r2SCAN run on amorphous InGaZnO4 with a low mass density of 5.53 g cm⁻³, O atom (neighbours Ga at 1.83 Å (which has 4 O), Ga at 1.88 Å (4 O), Zn at 2.07 Å (5 O); 3.77 Å from the defect) at an O vacancy (charge 0; the missing O was bonded to 1 In, 2 Ga and 1 Zn; nearest metals Zn at 1.5 Å, Ga at 1.7 Å, Ga at 2.3 Å, In at 2.4 Å and Ga at 3.7 Å) (remark: not checked against measurements; a learned potential made the glass; with the core hole its sign may differ) finished: initial-state oxygen 1s core-electron binding energy minus its mean value in the film without defects = 0.09 eV, initial-state contribution to the O 1s binding energy shift, referenced to the same atom with no defect present = -0.71 eV